DFT results

amorphous In-Ga-Zn oxide (In:Ga:Zn = 5:1:3), hydroxyl's O at interstitial H (charge -1; with two electrons trapped on metals) / r2SCAN ΔSCF (remark: a learned potential made the glass; most sites may ionize in a larger cell; some sites aren't minima in HSE06; most sites include a lasting rearrangement of the glass; most sites are probably less stable than at charge +1) / 1σ width of the O 1s core-level shift (CLS) distribution for 16 sites 0.51 eV
Co(cyclo[C(CHCH3)CHCHCHCH])(EtCp) adsorbed on Si-terminated CoSi2(111) / optB88-vdW//rev-vdW-DF2 (remark: the same calculation in rev-vdW-DF2 missed its lab check) / formation energy relative to Co(s), CH4(g) and H2(g) 12.95 eV
S impurity at a coherent Ir(111)–Ru(0001) interface, areal solute density 1/0.77 nm⁻², commensurate 1:1 surface cells, θ = 0°, ε(Ru) = 0.5%, 0.5% / RPBE (remark: the same calculation in r2SCAN missed its lab check; an idealized interface, with no sites tried inside the Ru; the conductor would break within itself first) / Rice-Wang ΔW_sep per solute, solute retained on the cleaved Ir surface (< 0 embrittling) -4.43 eV
α-quartz SiO2(0001) with a geminal silanol density of 9.7 nm⁻², etch step (*O)Si(OH)3 + H3PO4(g) → *OH + Si(OH)3(OPO(OH)2)(g) (H3PO4 breaking the last Si-O back bond; once the site has reacted with 1 H2O), 1.44 nm² surface cell / RPBE//r2SCAN+rVV10 (remark: not checked against measurements) / binding energy of the reactant to the surface (negative if bound) -0.42 eV / ΔE_rxn with reactants and products at infinite separation -0.23 eV / energy change on forming the adsorbed products from the separated reactants 0.12 eV / desorption energy E_des of the volatile product -0.34 eV
W(110) bearing 3.5 terrace F per nm², etch step *WF + *F → WF2(g) (the W is an adatom, and takes F from the terrace), 1.13 nm² surface cell / rev-vdW-DF2//r2SCAN+rVV10 (remark: not checked against measurements; its electronic state is in doubt) / reaction energy with the separated products as the final state 6.07 eV / ΔE_des of the gaseous product 6.28 eV / desorption energy of the gaseous product from its lowest adsorbed form found 6.39 eV
extra Na atom in ordinary-density amorphous SiO2 built by bond switching, charge +1 e, most stable site in each amorphous cell, cell-averaged / r2SCAN (remark: the glass is a bond-switching model) / atoms-in-molecules (AIM) charge on Na 0.93 e / total magnetization 0 Bohr magnetons
gaseous RuH2⁻, quartet, anion of: ruthenium dihydride / ωB97X-D3(BJ) / harmonic vibrational frequency of mode 1 of 4 (ascending order) 91 1/cm / harmonic vibrational frequency of mode 2 of 4 (ascending order) 100 1/cm / harmonic vibrational frequency of mode 3 of 4 (ascending order) 1364 1/cm / harmonic vibrational frequency of mode 4 of 4 (ascending order) 1576 1/cm
B4C (Cm), Cl substitutional on C (Cl_C), lattice site of multiplicity 2 and Wyckoff letter a, bonded to 4 B, bond lengths averaging 1.56 Å / r2SCAN with HSE06 band edges (remark: the carriers may be the host's own; the host's gap may be too narrow) / charge-state transition level (0/-2) referenced to the VBM 3.14 eV / charge-state transition level (0/-2) under the CBM 0.66 eV